Crystal, Symmetry, System, Method, Remark, Result
YbCu2Si2, I4/mmm, -, HSE06, -, density of states within about 0.2 eV of the Fermi level 0.266 states/eV per atom
Cs2K2CdAs2, R-3m, -, DD-r2SCANH, -, computed band gap 1.6 eV
BeHg3Te2S2, Amm2, -, mBEEF, doubtful: the cell and its end members may not have kept one structure, energy of mixing from BeHg3Te4 and BeHg3S4 in the Amm2 structure 54.07 meV/atom
Sc5HfZn6, Cmmm, -, PET-OMat-S (machine-learned potential), -, volume 19 Å³/atom
Ba2AuP, R-3m, "(11-20) surface, 4.6 Å film", HSE06, -, computed smallest direct gap 1.732 eV
α-CuAlBr4 (101) surface, P-42c, 10.0-Å-thick slab, HSE12, -, ionization energy 7.3 eV
VRu2Zn, Fm-3m, "(110) surface, 4.2 Å film", SOGGA, doubtful: it includes the strain energy of another functional's geometry, surface energy 2.6 J/m2
Ni2BiSbO8, Imm2, -, r²SCAN, -, net moment 0.2 μB/atom
Ga2SiS, I-42d, "Sb-for-Si substitution (SbSi), 6.25% Sb substitution", r²SCAN, -, lattice constant a 5.558 Å; lattice constant c 11.29 Å; mean distance from the doped site to its 4 nearest neighbours 2.601 Å; change in volume per atom 1.283 %
MgSc3Ru2, P4/mmm, -, r²SCAN, -, volume 19 Å³/atom
CeCu2Si2 (100) surface, I4/mmm, 4.0-Å-thick slab, HISS, doubtful: it includes the strain energy of another functional's geometry, surface energy 1.8 J/m2
TiZrCN, R3m, "F-for-N substitution (FN), 1/7 substitution", r²SCAN, -, density of states within about 0.4 eV of the Fermi level 0.294 states/eV per atom
Pd4Si (100) surface, P4/nbm, 11.0-Å-thick slab, GGA-PBEsol, -, density of states within about 0.2 eV of the Fermi level 0.435 states/eV per atom
MgPd5Ag4, P4/mmm, -, HISS, -, density of states within about 0.2 eV of the Fermi level 0.168 states/eV per atom
W3MoSe3Te5, Cm, "Bi substituting for Se (site 3 of 3), 1 in 6", HSE06, "doubtful: a missing or small moment may come from starting with too little spin, or none", net spin moment of the cell 0.000 μB; largest spin moment on one atom 0.000 μB
ZrTi3Se8, R-3m, "2D sheet, 2-layer slab", r2SCAN+D3(BJ), -, density of states within about 0.2 eV of the Fermi level 0.136 states/eV per atom